First-principles data

excess boron atom in a-Al60Ti40, in one cell, at the most stable site, with nearby atoms Al 2.19, Al 2.22, Al 2.25, Al 2.32, Ti 2.35, Ti 2.41, Ti 2.44, Ti 2.64 Å away by r2SCAN meta-GGA (remark: a learned potential made the glass) → Bader charge of B -3.01 e, rough partial volume of B 0.3 Å³, change in the cell's magnetic moment on adding B -0.72 μB, largest displacement of a host atom (one of Al) 0.47 Å